Simulation summary

Compound; Symmetry; System; Method; Longitudinal modulus M passed to AMSET [GPa]
Ba3CaCe3ThAs8; R-3m; temperature: 600, bands: hse06, carriers: holes, doping: 19; strained cells' stresses (r2SCAN+rVV10); 106